[DFT-r2SCAN] ZnFeSi2N4 (space group P21): maximum magnetic moment on an individual atom = 3.12 Bohr magnetons, magnetization = 0.00 T, E(lowest non-FM order) − E(FM) = -90 meV per magnetic atom
[DFT-r2SCAN] TaAu4Al (space group Cmmm) (remark: the magnetic order is undecided): maximum magnetic moment on an individual atom = 0.33 Bohr magnetons, magnetization = 0.00 T, magnitude of the spin polarisation of the Fermi-level density of states = 0.00 %, E(lowest non-FM order) − E(FM) = -3.8 meV per magnetic atom
[DFT-r2SCAN] TlV4Se4S4 (space group Cm) (remark: the magnetic order is undecided): maximum magnetic moment on an individual atom = 1.36 Bohr magnetons, magnetization = 0.18 T, magnitude of the spin polarisation of the Fermi-level density of states = 52 %, E(lowest non-FM order) − E(FM) = 1 meV per magnetic atom
[DFT-r2SCAN] Li6TiW(O2)8 (space group C2/m): maximum magnetic moment on an individual atom = 0.43 Bohr magnetons, magnetization = 0.09 T, magnitude of the spin polarisation of the Fermi-level density of states = 18 %, E(lowest non-FM order) − E(FM) = 31 meV per magnetic atom
[r2SCAN+rVV10] CsLa4InTe4 (space group R-3m): maximum magnetic moment on an individual atom = 0.15 Bohr magnetons, magnetization = 0.01 T, magnitude of the spin polarisation of the Fermi-level density of states = 64 %, E(lowest non-FM order) − E(FM) = 6 meV per magnetic atom
[DFT-r2SCAN] CrMn5RhIr5Pd (space group I4mm): maximum magnetic moment on an individual atom = 3.84 Bohr magnetons, magnetization = 0.00 T, magnitude of the spin polarisation of the Fermi-level density of states = 0.00 %, E(lowest non-FM order) − E(FM) = -253 meV per magnetic atom
[SCAN] Ba4Ru6O19 (space group I23): maximum magnetic moment on an individual atom = 1.33 Bohr magnetons, magnetization = 0.00 T, E(lowest non-FM order) − E(FM) = -136 meV per magnetic atom
[DFT-r2SCAN] Cr4ZrN5 (space group R-3m): maximum magnetic moment on an individual atom = 2.40 Bohr magnetons, magnetization = 0.00 T, magnitude of the spin polarisation of the Fermi-level density of states = 0.00 %, E(lowest non-FM order) − E(FM) = -155 meV per magnetic atom
[DFT-r2SCAN] K3RhHfSb3F24 (space group Pmm2) (remark: the magnetic order is undecided): maximum magnetic moment on an individual atom = 2.14 Bohr magnetons, magnetization = 0.07 T
[r2SCANh] Mg2Ni2Ta2O9 (space group P-3c1): maximum magnetic moment on an individual atom = 1.71 Bohr magnetons, magnetization = 0.00 T, E(lowest non-FM order) − E(FM) = -3 meV per magnetic atom
[DFT-r2SCAN] Sr7In (space group Pnma): maximum magnetic moment on an individual atom = 0.23 Bohr magnetons, magnetization = 0.02 T, magnitude of the spin polarisation of the Fermi-level density of states = 36 %
[r2SCAN+U] V5W3O20 (space group P1) (remark: the magnetic order is undecided): maximum magnetic moment on an individual atom = 0.69 Bohr magnetons, magnetization = 0.10 T, E(lowest non-FM order) − E(FM) = 0.0 meV per magnetic atom
[r2SCAN+rVV10] GdIn7Se20 (space group P21) (remark: the magnetic order is undecided): maximum magnetic moment on an individual atom = 6.98 Bohr magnetons, magnetization = 0.10 T, E(lowest non-FM order) − E(FM) = 0.0 meV per magnetic atom
[DFT-r2SCAN] Mg3Cr2F12 (space group P21/c): maximum magnetic moment on an individual atom = 2.36 Bohr magnetons, magnetization = 0.00 T, E(lowest non-FM order) − E(FM) = -4 meV per magnetic atom
[r2SCAN+rVV10] 4Hb-TaS2 (space group P63/mmc) (remark: the magnetic order is undecided): maximum magnetic moment on an individual atom = 0.26 Bohr magnetons, magnetization = 0.00 T, magnitude of the spin polarisation of the Fermi-level density of states = 0.00 %
[DFT-r2SCAN] Sr7Ru12O36(O2)2 (space group P-1): maximum magnetic moment on an individual atom = 1.41 Bohr magnetons, magnetization = 0.00 T, E(lowest non-FM order) − E(FM) = -202 meV per magnetic atom
[DFT-r2SCAN] Zr6Al2N (space group Fm-3m) (remark: the magnetic order is undecided): maximum magnetic moment on an individual atom = 0.05 Bohr magnetons, magnetization = 0.06 T, magnitude of the spin polarisation of the Fermi-level density of states = 49 %
[DFT-r2SCAN] Ni(C4H6N8)(N3)2 (space group P-1) (remark: the magnetic order is undecided): maximum magnetic moment on an individual atom = 1.61 Bohr magnetons, magnetization = 0.09 T, E(lowest non-FM order) − E(FM) = 0.0 meV per magnetic atom
[DFT-r2SCAN] Co4Ir5 (space group Immm): maximum magnetic moment on an individual atom = 1.91 Bohr magnetons, magnetization = 0.00 T, magnitude of the spin polarisation of the Fermi-level density of states = 0.00 %, E(lowest non-FM order) − E(FM) = -27 meV per magnetic atom
[DFT-r2SCAN] Sr6Ni2MnMo3O18 (space group P-1): maximum magnetic moment on an individual atom = 3.89 Bohr magnetons, magnetization = 0.00 T, E(lowest non-FM order) − E(FM) = -41 meV per magnetic atom
[DFT-r2SCAN] ZrVGe (space group I4/mmm): maximum magnetic moment on an individual atom = 1.26 Bohr magnetons, magnetization = 0.00 T, magnitude of the spin polarisation of the Fermi-level density of states = 0.00 %, E(lowest non-FM order) − E(FM) = -49 meV per magnetic atom
[r2SCAN+rVV10] GdIn7TeSe19 (space group P21) (remark: the magnetic order is undecided): maximum magnetic moment on an individual atom = 6.99 Bohr magnetons, magnetization = 0.10 T, E(lowest non-FM order) − E(FM) = 0.0 meV per magnetic atom
[DFT-HSE06] V3O2(BO3) (space group P21212): maximum magnetic moment on an individual atom = 2.15 Bohr magnetons, magnetization = 0.00 T
[DFT-r2SCAN] TbVSi (space group P4/nmm) (remark: 4f moments left out): maximum magnetic moment on an individual atom = 0.19 Bohr magnetons, magnetization = 0.12 T, magnitude of the spin polarisation of the Fermi-level density of states = 32 %, E(lowest non-FM order) − E(FM) = 6 meV per magnetic atom